1. HfGeSi$_{4}$N$_{8}$ (Pm, monoclinic): HSE06@PBE calculated band gap 4.3 eV
2. Al$_{2}$Tl$_{2}$Se$_{3}$Te (Pm, monoclinic): HSE06+D3(BJ) calculated band gap 1.2 eV
3. Co$_{8}$Mn$_{4}$VTa$_{3}$ (Pm$\bar{3}$m, cubic): AM05 calculated band gap 0.0 eV
4. Pu2O2Se (P-3m1): HSE06 (remark: doubtful) calculated band gap 0.0 eV